Calculations on orthorhombic Rb3Sb2Sm [Cmce] with r2SCAN+rVV10 (remark: 4f moments left out) yield a net magnetic moment μ of 0.0 μB per atom.
Calculations on triclinic Mg3MoN4 [P-1] with r2SCAN meta-GGA yield a net magnetic moment μ of 0.0 μB per atom.
Calculations on triclinic Cu3O5Ru [P-1] with r2SCAN meta-GGA (remark: the magnetic order is undecided) yield a net magnetic moment μ of 0.0 μB per atom.
With r2SCAN+U, we obtain for monoclinic Fe9Mn3O16 [Cm] a net magnetic moment μ of 0.8 μB per atom.